Crystal, Symmetry, Case, Method, Remark, Result
TiAl3-type VPt3, -, uniaxially strained by +1.5% along [110], MEAM (force field), without LO-TO splitting, highest phonon wavenumber at q = 0 (without LO–TO splitting) 349 cm^-1
Pb2SnS2Te, "P-3m1, trigonal", uniaxially strained by +1.2% along [0001], GGA-PBEsol, doubtful: the gap is so narrow that the bands may be crossed or inverted, computed minimum direct energy gap 0.138 eV
Al3NiPt4, "I4/mmm, tetragonal", -, PET-OMat-S (machine-learned potential), doubtful: the cell and its end members may not have kept one structure, mixing enthalpy with respect to P4/mmm NiPt and P4/mmm AlPt -114.8 meV per atom
Ti2WAl3, "P2/m, monoclinic", -, r²SCAN, -, volume 15.6 Å^3/atom
BaB2SiO6, R-3, -, HSE06+BSE, -, Eb (lowest direct exciton) 1.190 eV; RI at 589 nm (incl. excitons) 1.818
GaO, F-43m, -, SCAN, -, density of states N(E) averaged over approximately EF ± 0.2 eV 0.343 states/eV per atom; mean Fermi velocity ⟨vF⟩ 6.392 10⁵ m/s; energy per atom referenced to the Immm structure 644.5 meV per atom
Fr2CsCuF6, "Fm-3m, cubic", fixed Fr2CsAgF6 cell, HSE, without LO-TO splitting, highest phonon wavenumber at q = 0 (without LO–TO splitting) 466 cm^-1
Ba2LaNbO6, "C2/m, monoclinic", uniaxially strained by -1% along [100], GGA-PBEsol, without LO-TO splitting, highest phonon wavenumber at q = 0 (without LO–TO splitting) 754 cm^-1
Co2PdNi2, C2/m, -, SevenNet-0 (machine-learned potential), -, shear modulus (VRH average) 59.59 GPa; isotropic Young's modulus in the Voigt–Reuss–Hill (VRH) scheme 163.1 GPa; VRH Poisson's ratio 0.368; polycrystalline longitudinal sound velocity 5.464 km s⁻¹; transverse wave speed cT in a polycrystalline solid 2.497 km s⁻¹; θD from the mean sound velocity 367.3 K
MnCu8, I4/mmm, -, PBEsol+SOC, not the ground state, density of states N(E) averaged over approximately EF ± 0.2 eV 0.447 states/eV per atom; maximum local spin moment 3.589 Bohr magnetons; largest magnitude of the atomic orbital moment μL 0.006 Bohr magnetons
Ru7Cu, "Fm-3m, cubic", -, PET-OMat-S (machine-learned potential), -, formation enthalpy 0.26 eV/atom
MoIrCuAl3, "P2/m, monoclinic", -, GGA-PBEsol, -, bulk modulus B0 128 GPa
Sr3La3P3Te2Se, Cm, -, optB88-vdW, -, orientationally averaged effective hole mass (harmonic average) 0.488 m0
bismuth selenide chloride, "Pmmn, orthorhombic", -, HSE06+D3, -, computed band-gap energy 1.65 eV
chlorine monofluoride, "P21/c, monoclinic", -, HSE06+D3, -, lattice constant b 4.000 angstrom; ρ 2.108 g/cc; mean nearest-neighbour distance 1.624 angstrom; β (conventional cell) 104.9 deg; shortest center-to-vertex distance in the Cl coordination polyhedron 1.624 angstrom; longest Cl bond length in the first coordination shell 1.624 angstrom
nickel monoboride, "Cmcm, orthorhombic", -, TPSS, -, density of states N(E) averaged over approximately EF ± 0.2 eV 0.283 states/eV per atom; mean Fermi velocity ⟨vF⟩ 4.675 10⁵ m/s